We ran r²SCAN with independent particles and HSE06's gap, at 420 nm on triclinic Y2W3O12 (P-1, no. 2) (gap: HSE06, wavelength: 420, thickness: 500) and found that its refractive index n at 420 nm (below the direct band gap) is 1.91 and its double refraction at 420 nm (if that is longer than the direct-gap wavelength) is 0.063.
When Rb4Hf4Ge3O16 (P1) (gap: HSE06, wavelength: 420, thickness: 500) is calculated with r²SCAN with independent particles and HSE06's gap, at 420 nm, the refractive index n at 420 nm (below the direct band gap) is 1.67 and the double refraction at 420 nm (if that is longer than the direct-gap wavelength) is 0.006.